First-principles data

| crystal | space group | system | theory | remark | result | lab value |
|---|---|---|---|---|---|---|
| U4Hf3P8 | R-3m | - | DFT-r2SCAN | - | largest site-resolved magnetic moment 2.08 μ_B; magnetic polarization J 0.00 T; magnitude of the spin polarisation of the Fermi-level density of states 0.00 %; magnetic energy difference ΔE = E_other − EFM (lowest-energy other order) -18.2 meV per magnetic atom | - |
| CsMgHfF7 | Cmcm | - | r²SCAN+rVV10 | - | magnetization M 0.00 μB per atom | - |
| Na8Mg9Al6SiP16 | P1 | - | DFT-r2SCAN | - | decomposition energy (negative if stable) -1 meV per atom | - |
| YAgSb2 | P4/nmm | - | DFT-r2SCAN | - | E_form -0.70 eV per atom | - |
| Sr16LaHf15O47F | P1 | - | r²SCAN0 | - | E_form -3.67 eV per atom | - |
| BiPtI | P4/nmm | - | r²SCAN+rVV10 | - | atomic volume 28.3 Å³ per atom | - |
| Ba3SrO4 | Pm-3m | - | DFT-r2SCAN | - | atomic volume 20.4 Å³ per atom | - |
| LiTa4B5 | Cmcm | - | DFT-r2SCAN | - | density ρ 11.76 g/cc; decomposition energy (negative if stable) 192 meV per atom; energy of cohesion 7.01 eV per atom; total density of states (TDOS) at EF 0.34 per eV per atom | - |
| Li3Mg2NbO6 | C2/m | - | DFT-HSE06 | - | computed direct gap Eg^dir 5.25 eV; computed band gap in the presence of spin-orbit coupling 5.25 eV; density ρ 3.89 g/cc; decomposition energy (negative if stable) 6 meV per atom | - |
| LaMn3Ti4O12 | Im-3 | - | DFT-r2SCAN | the magnetic order is undecided | magnetization M 0.03 μB per atom | - |
| K2Ba5Nb8O26 | Immm | - | DFT-r2SCAN | - | E_form -3.05 eV per atom | - |
| Gd4VO4Se3 | P2/m | (30-1) surface | DFT-r2SCAN | - | VBM depth below vacuum 3.80 eV | - |
| Sr4Cd2As2Se3 | P6_3/mmc | (10-14) surface | r²SCAN+rVV10 | perhaps lowered by a distortion | surface energy 0.81 J m-2 | - |
| Pt4In | P4/mmm | - | DFT-r2SCAN | - | atomic volume 16.0 Å³ per atom | - |
| Ra(NO3)2 | Pnma | - | r²SCAN+rVV10 | - | bulk modulus 19 GPa | - |
| Tb2PtSn | P21/m | - | DFT-r2SCAN | - | bulk modulus 81 GPa | - |
| PdNb7S16 | Pmma | - | r²SCAN+rVV10 | the magnetic order is undecided | largest site-resolved magnetic moment 0.42 μ_B; magnetic polarization J 0.00 T; magnitude of the spin polarisation of the Fermi-level density of states 0.00 %; magnetic energy difference ΔE = E_other − EFM (lowest-energy other order) -3 meV per magnetic atom | - |
| Cd3AsCl3 | Pm | - | r²SCAN+rVV10 | - | shear elastic modulus 7 GPa; Young's modulus of elasticity 20 GPa | - |
| Pb3TiO5 | P21 | - | DFT-HSE06 | - | computed band gap 3.60 eV | - |
| MgRhSn2 | C2/m | (001) surface | DFT-r2SCAN | - | surface energy 0.96 J m-2 | - |
| Cs2Pt4Ge3Si | Pnma | - | DFT-r2SCAN | - | atomic volume 26.0 Å³ per atom | - |
| In2SiO5 | C2/c | - | r²SCAN+rVV10 | - | shear elastic modulus 64 GPa; Young's modulus of elasticity 168 GPa | - |
| TlAgF2 | R-3m | - | a fit to the RPA's screening (on r²SCAN's bands) | - | range-separation parameter of the model dielectric function 1.32 Å⁻¹ | - |
| AcSCl | F-43m | - | DFT-r2SCAN | - | E_form -2.68 eV per atom | - |
| TiAlSn | P4/nmm | - | DFT-r2SCAN | - | atomic volume 19.4 Å³ per atom | - |
| La9O9(O3)(O2)4 | C2/m | - | DFT-r2SCAN | - | density ρ 5.81 g/cc; decomposition energy (negative if stable) 29 meV per atom; energy of cohesion 6.08 eV per atom | - |
| NbCo6Sn3 | P63/m | - | DFT-r2SCAN | - | bulk modulus 81 GPa | - |
| Y2ZnF8 | P2_1/c | - | DFT-r2SCAN | - | r2SCAN-calculated ε_inf 2.47 | - |
| Ta31Sb4Se5 | P4 | - | DFT-r2SCAN | - | density ρ 14.28 g/cc; decomposition energy (negative if stable) 91 meV per atom; energy of cohesion 6.93 eV per atom; total density of states (TDOS) at EF 0.65 per eV per atom | - |
| SiC | P42/mnm | - | DFT-r2SCAN | - | vertical energy gap from the conduction band edge to the next band up 3.18 eV; minimum VB1–VB2 splitting over states near the VBM 0.00 eV; hole effective mass in the lightest direction 0.47 m_0; hole effective mass in the heaviest direction 1.75 m_0; energy separation between the VBM and the opposite-spin valence band edge 0.00 eV; splitting between the top two valence bands at the VBM 0.35 eV | SiC (phase not stated): hole mass 1 m_e |
| CsTa2O5F | P4_12_12 | - | DFT-r2SCAN | - | atomic volume 16.2 Å³ per atom | - |
| PrOs2 | Ama2 | - | RPBE | −1.41 eV on another face | RPBE adsorption energy of N -1.04 eV | - |